Computed values

Compound & Symmetry & Case & Functional & Remark & Surface energy [J/m2] & lab value \\
\hline
YPd2Ga (110) & Pnma, no. 62 & thickness t = 7.6 Å & PBEsol & - & 1.40 & - \\
YIrGe & Pnma & (010) surface, 6.4 Å film & HSE06 & doubtful: it includes the strain energy of another functional's geometry & 1.71 & - \\
β-B2O3 & Cmc21 & (010) surface, 4.6 Å film & r2SCAN & doubtful: it includes the strain energy of another functional's geometry & 0.66 & B2O3 (phase not stated): mean surface energy 0.096 J/m² (solid) \\
NiAu2Sn4 (001) & C2/m, no. 12 & thickness t = 11.5 Å & HSE06 & doubtful: it includes the strain energy of another functional's geometry & 0.86 & - \\
hcp Al (10-11) & - & thickness t = 15.3 Å & CHGNet 0.3.0 (machine-learned potential) & - & 0.44 & Al (Fm-3m): mean surface energy 0.98 J/m² (solid-vapor surface) \\
ordered GaP0.2As0.6Sb0.2 (010) & Imm2, no. 44 & thickness t = 6.1 Å & HSE06 & doubtful: it includes the strain energy of another functional's geometry & 0.69 & - \\
MnIr3 (111) & Pm-3m, no. 221 & thickness t = 6.5 Å & r2SCAN+rVV10 & doubtful: it includes the strain energy of another functional's geometry & 2.69 & - \\
RhAg2Zn5 (100) & I4/mmm, no. 139 & thickness t = 7.8 Å & HSE06 & doubtful: it includes the strain energy of another functional's geometry & 1.10 & - \\